Computed values

Q: What does PBEsol give for a neutral thorium-site vacancy in ThTa2O7 (P-1) (40-atom supercell) (remark: doubtful: it relaxed to a cell whose proportions differ from the given one's by over 8%)?
A: The total spin magnetic moment of the cell is 2 μ_B and the maximum spin magnetic moment on a single atom is 0.422 μ_B.